{"formula": "amorphous oxide of In and Ga in the atomic ratio 3:1", "case": "In atom (neighbours O at 2.09, 2.18, 2.21, 2.34 and 2.43 Å; H at 1.74 Å; nearest metal Ga at 3.11 Å; 1.74 Å from the defect) at interstitial H (charge -1; as H on metal; nearest metals In at 1.7 Å, In at 2.1 Å, In at 2.9 Å, Ga at 3.0 Å and In at 3.6 Å)", "xc": "HSE06 ΔSCF on r2SCAN geometries", "remark": "not checked against measurements; a learned potential made the glass; usually not the lowest form at this charge; includes a lasting rearrangement of the glass; without the cell's charged background, about 0.2 eV higher per unit of positive charge", "E_B(In 3d) − ⟨E_B(In 3d, defect-free film)⟩ [eV]": -0.14}
{"formula": "non-crystalline In–Ga–Zn oxide with [In]:[Ga]:[Zn] = 2:3:1", "case": "In atom (with a share of the trapped electrons; neighbours O at 2.15, 2.20, 2.33 and 2.57 Å; nearest metal In at 2.88 Å; 3.06 Å from the defect) at interstitial H (charge -1; as a hydroxyl; nearest metals Ga at 2.4 Å, Ga at 2.8 Å, Zn at 2.8 Å, In at 2.9 Å and In at 3.1 Å)", "xc": "LAK ΔSCF on r2SCAN geometries", "remark": "not checked against measurements; a learned potential made the glass; it may ionize in a larger cell; metals trap two of the electrons, and in HSE06 such forms are almost never as stable as charge +1; includes a lasting rearrangement of the glass; without the cell's charged background, about 0.2 eV higher per unit of positive charge", "E_B(In 3d) − ⟨E_B(In 3d, defect-free film)⟩ [eV]": -0.65}